crystal & symmetry & method & remark & result \\
\hline
RbLiBr2 & Immm & PBEsol & - & G_Hill 5.51 GPa; Young's modulus (Voigt–Reuss–Hill average) 14.90 GPa; Poisson's ratio (Hill) 0.352; longitudinal acoustic velocity (polycrystalline average) 2.652 km/s; transverse elastic wave velocity in the polycrystal 1.268 km/s \\
Ta2HfC2 & Immm & PET-OMAD-S (machine-learned potential) & - & G_Hill 142.0 GPa; Young's modulus (Voigt–Reuss–Hill average) 349.9 GPa; Poisson's ratio (Hill) 0.233; longitudinal acoustic velocity (polycrystalline average) 5.400 km/s; transverse elastic wave velocity in the polycrystal 3.188 km/s; Debye temperature from elastic constants 442.5 K \\
Al3N2As & P63mc & PET-OMAD-S (machine-learned potential) & - & G_Hill 49.64 GPa; Young's modulus (Voigt–Reuss–Hill average) 131.4 GPa; C11 175.5 GPa; C12 92.35 GPa; C13 86.16 GPa; C33 248.0 GPa \\
CuScMg2 & P4mm & PET-OMat-S (machine-learned potential) & - & G_Hill 26.90 GPa; Young's modulus (Voigt–Reuss–Hill average) 68.64 GPa; C11 86.42 GPa; C12 24.81 GPa; C13 44.64 GPa; C33 59.53 GPa \\
CaLiBN2 & I-4m2 & N12 & - & G_Hill 13.37 GPa; Young's modulus (Voigt–Reuss–Hill average) 37.59 GPa; C11 79.26 GPa; C12 65.90 GPa; C13 50.85 GPa \\
YSc2N3 & Immm & PET-OMAD-S (machine-learned potential) & - & G_Hill 140.9 GPa; Young's modulus (Voigt–Reuss–Hill average) 338.2 GPa; Poisson's ratio (Hill) 0.200; longitudinal acoustic velocity (polycrystalline average) 8.666 km/s; transverse elastic wave velocity in the polycrystal 5.307 km/s; Debye temperature from elastic constants 757.5 K \\
Zn2PdCa2 & Immm & PET-OMat-S (machine-learned potential) & - & G_Hill 19.70 GPa; Young's modulus (Voigt–Reuss–Hill average) 52.09 GPa; Poisson's ratio (Hill) 0.322; longitudinal acoustic velocity (polycrystalline average) 4.006 km/s; transverse elastic wave velocity in the polycrystal 2.053 km/s; Debye temperature from elastic constants 242.3 K \\
MgGeP2O8 & C2/m & PBEsol & - & G_Hill 72.39 GPa; Young's modulus (Voigt–Reuss–Hill average) 172.8 GPa; Poisson's ratio (Hill) 0.194; longitudinal acoustic velocity (polycrystalline average) 7.109 km/s; transverse elastic wave velocity in the polycrystal 4.381 km/s \\
AlIn3N3Sb & R3m & MACE-MPA-0 (machine-learned potential) & doubtful: the cell is unstable against strain in DFT & G_Hill 21.31 GPa; Young's modulus (Voigt–Reuss–Hill average) 56.51 GPa; C11 128.1 GPa; C12 66.45 GPa; C13 18.92 GPa; C33 68.31 GPa \\
CuRhMg4 & I422 & PET-OMat-S (machine-learned potential) & - & G_Hill 26.95 GPa; Young's modulus (Voigt–Reuss–Hill average) 70.51 GPa; C11 85.84 GPa; C12 64.58 GPa; C13 33.01 GPa; C33 118.2 GPa \\
PtCaGe & Imm2 & SevenNet-0 (machine-learned potential) & - & G_Hill 23.74 GPa; Young's modulus (Voigt–Reuss–Hill average) 64.48 GPa; Poisson's ratio (Hill) 0.358; longitudinal acoustic velocity (polycrystalline average) 3.591 km/s; transverse elastic wave velocity in the polycrystal 1.688 km/s; Debye temperature from elastic constants 206.8 K \\
Al2NiPtTi2 & P-6m2 & PET-OMat-S (machine-learned potential) & - & G_Hill 45.55 GPa; Young's modulus (Voigt–Reuss–Hill average) 123.8 GPa; C11 264.2 GPa; C12 121.3 GPa; C13 100.5 GPa; C33 174.9 GPa \\